Calculated properties

Within GGA-PBEsol, Bi substituting for Ba in cubic BaZrO3 (space group Pm-3m) (1 in 8) is found to have a lattice parameter a of 4.179 angstrom, an average distance from the impurity site to the 12 nearest atoms of 2.925 angstrom and a ΔV/V (per-atom volumes) of -0.100 %. La4BiAs2Se (space group P2/m, No. 10) was studied in r²SCAN, where its lattice parameter a equals 7.686 angstrom, its unit-cell edge length b equals 4.444 angstrom and its c-axis length equals 7.745 angstrom. Within r²SCAN, a substitutional Nb impurity at the Ti site in Ti2RhPtGa2 (space group P-6m2, No. 187) (doped with 25% niobium) is found to have a lattice parameter a of 4.406 angstrom, a c-axis length of 5.353 angstrom, an average distance from the impurity site to the 14 nearest atoms of 2.852 angstrom and a ΔV/V (per-atom volumes) of 0.924 %. A substitutional vanadium impurity at the Nb site in TaNbC (space group P3m1, No. 156) (doped with 11.1% vanadium) was studied in r²SCAN, where its lattice parameter a equals 3.110 angstrom, its c-axis length equals 4.944 angstrom, its average distance from the impurity site to the 3 nearest atoms equals 2.112 angstrom and its ΔV/V (per-atom volumes) equals -1.211 %. Ta2NbW3C6 (space group Cm, No. 8) was studied in r²SCAN, where its lattice parameter a equals 5.962 angstrom, its unit-cell edge length b equals 5.720 angstrom and its c-axis length equals 7.869 angstrom. A substitutional Ni impurity at the Ag site (site 2 of 3) in Ag2Cu (space group P-3m1, No. 164) (on 1 of 24 sublattice sites) was studied in r²SCAN, where its lattice parameter a equals 2.812 angstrom, its c-axis length equals 20.07 angstrom, its average distance from the impurity site to the 12 nearest atoms equals 2.821 angstrom and its ΔV/V (per-atom volumes) equals -1.333 %. A substitutional Mo impurity at the Ta site in TaS2 (space group R-3m, No. 166) (on 1 of 8 sublattice sites) was studied in r2SCAN+D3(BJ), where its lattice parameter a equals 3.350 angstrom, its c-axis length equals 35.96 angstrom, its average distance from the impurity site to the 6 nearest atoms equals 2.444 angstrom and its ΔV/V (per-atom volumes) equals -0.905 %. SrCa2TeO6 (space group R-3, No. 148) was studied in HSE, where its lattice parameter a equals 5.913 angstrom and its c-axis length equals 14.13 angstrom.